First-principles data

Task: estimate the r2SCAN+rVV10 result for stannous oxide (SnO) (space group No. 129) (litharge structure, in tension along [001], other stresses relaxed).
Answer: separation of the tin–oxygen neighbours most extended by the load at 13.1% applied tensile strain 2.221 Å, separation of the tin–oxygen neighbours most extended by the load at 13.8% applied tensile strain 2.221 Å, separation of the tin–oxygen neighbours most extended by the load at 15% applied tensile strain 2.221 Å, separation of the tin–oxygen neighbours most extended by the load at 17.5% applied tensile strain 2.220 Å and separation of the tin–oxygen neighbours most extended by the load at 20% applied tensile strain 2.220 Å